compound & space group & theory & result \\
\hline
Pb3MoO6 & C2/c & DD-RSH-CAM with spin-orbit coupling & theoretical difference between the lowest direct and fundamental band gaps (E_dir − E_g) in DD-RSH-CAM 0.00 eV \\
sphalerite-type CdSe & - & DFT (r2SCAN) & theoretical Kane energy at the minimum direct band gap 10.20 eV \\
Mo3Co2N & P4132 & DFT (r2SCAN) & ω_p,mid/ω_p,max (principal values) 1; solar absorptivity of a planar surface 36 %; daylight transmittance at a film thickness of 200 nm 0.00 %; −ε_1/ε_2 at 555 nm 0.09; reflectance R at λ = 555 nm 63 %; difference in reflectivity between polarization directions at a wavelength of 555 nm 0 points \\
Ba2SiTe4 & P21/m & phonons at Γ and the response to a field (r2SCAN+rVV10) & effective energy of the polar optical phonons 11 meV \\